DFT (r2SCAN) run on B2La3Pd7 (space group #166) finished: V/N = 17.4 Å3/atom
hybrid DFT (HSE06) run on C24H26N8 (space group P-1) finished: calculated direct gap Eg^dir = 3.77 eV, calculated SOC-corrected band gap = 3.73 eV
DFT (r2SCAN) run on Ba4OPt (space group #63) finished: zz component of the O electric-field-gradient tensor in its principal axis system = 0.81 ×10²¹ V/m², oxygen electric field gradient (EFG) asymmetry parameter = 0.00, abs(CQ) for O = 0.503 MHz, highest pure quadrupole resonance frequency of oxygen = 0.151 MHz
r²SCAN+rVV10 run on CsGaS2-mC16 finished: normalized first moment of the occupied S 3p projected density of states about the VBM = -1.48 eV
r²SCAN shifted to the HSE06 gap + SOC run on CaSbO2At (space group Cmcm) finished: threshold energy for direct absorption of 1 per micrometer = 2.92 eV, calculated absorption threshold measured from the band-gap energy = 0.26 eV, threshold energy for direct absorption of 10 per micrometer = 3.44 eV, optical absorption coefficient for vertical transitions at a wavelength of 589 nm = 0.00 per μm, theoretical maximum power conversion efficiency of a 0.5 μm thick solar cell from direct absorption = 5.0 %
DFT (r2SCAN) run on Ag3Pd3Pt2 (space group #71) finished: calculated band gap = 0.00 eV
r²SCAN+rVV10 run on Cs2CePd3S6 (space group Fmmm) finished: normalized first moment of the occupied Pd 4d projected density of states about the VBM = -2.48 eV, electron occupation of the 3p subshell per sulfur atom = 4.6, normalized first moment of the occupied S 3p projected density of states about the VBM = -2.38 eV
r²SCAN shifted to the HSE06 gap run on BaLaMnN4 (space group #11) finished: static refractive index n(0) = 2.60, high-frequency dielectric constant ε∞ = 6.75, n at 589 nm = 2.99, long-wavelength Δn = 0.108, Δn at 589 nm = 0.108, threshold energy for direct absorption of 1 per micrometer = 2.17 eV
hybrid DFT (HSE06) run on Ba3MnN3 (space group P63/m) finished: calculated band gap = 0.00 eV
DFT (r2SCAN) run on Al12Ba2Pd7 (space group #174) finished: modulus of rigidity = 33.7 GPa, Young's modulus of elasticity = 90.7 GPa, ν = 0.35, density = 5.94 g cm⁻³, hydrostatic bulk modulus = 98.5 GPa, universal anisotropy index A^U = 0.14
DFT (r2SCAN) run on CsF6KTe (space group #143) finished: E_hull = 32 meV atom⁻¹, cohesive energy = 3.64 eV atom⁻¹, density = 3.81 g cm⁻³, ΔEf with SOC = -2.622 eV atom⁻¹
DFT (r2SCAN) run on Ag4Mg6Sr (space group #187) finished: modulus of rigidity = 16.0 GPa, Young's modulus of elasticity = 43.4 GPa, ν = 0.35, density = 4.54 g cm⁻³, hydrostatic bulk modulus = 49.8 GPa, universal anisotropy index A^U = 0.47